BaAl4O7 (space group Pnma, #62)
functional: r²SCAN
Ba rms displacement from equilibrium along a, ⟨u_a²⟩^(1/2), at 298 K: 0.133 Å
RMS atomic displacement (Ba, b axis, 298 K): 0.115 Å
square root of the c-axis mean-square displacement (MSD) of Ba at 298 K: 0.128 Å
Al rms displacement from equilibrium along a, ⟨u_a²⟩^(1/2), at 298 K: 0.077 Å
RMS atomic displacement (Al, b axis, 298 K): 0.076 Å
square root of the c-axis mean-square displacement (MSD) of Al at 298 K: 0.076 Å

Sc2(SeO3)(SeO4)(TeO3) (space group P21/c, #14)
functional: r²SCAN
Sc rms displacement from equilibrium along a, ⟨u_a²⟩^(1/2), at 298 K: 0.079 Å
RMS atomic displacement (Sc, b axis, 298 K): 0.087 Å
square root of the c-axis mean-square displacement (MSD) of Sc at 298 K: 0.100 Å
Te rms displacement from equilibrium along a, ⟨u_a²⟩^(1/2), at 298 K: 0.083 Å
RMS atomic displacement (Te, b axis, 298 K): 0.084 Å
square root of the c-axis mean-square displacement (MSD) of Te at 298 K: 0.091 Å